According to r2SCAN+rVV10, cesium platinum hydride (Cs₃PtH) in Pm3̄m, cubic has an E_form of -0.09 eV atom⁻¹.
At the r²SCAN level, radium praseodymium cobalt oxide (Ra₆Pr₂Co₄O₁₅) in Cc, monoclinic shows an E_form of -2.38 eV atom⁻¹.
According to PBE0, KMg2(CO3)2(HCO3)·2H2O in P1 has an E_form of -1.62 eV atom⁻¹.
According to PBE0, sodium thallium indium fluoride (NaTl₂InF₆) in R3, rhombohedral has an E_form of -2.37 eV atom⁻¹.
According to r²SCAN, Lu₂B₄O₈(C₂O₄) in P1̄, triclinic has an E_form of -2.52 eV atom⁻¹.
According to r²SCAN, Mg3Au in Pm-3n has an E_form of -0.30 eV atom⁻¹.
According to r2SCAN+rVV10, Fe₂OI₄ in C2/m, monoclinic has an E_form of -0.56 eV atom⁻¹.
According to r²SCAN, ScTa2Au2 in I4/mmm has an E_form of -0.24 eV atom⁻¹.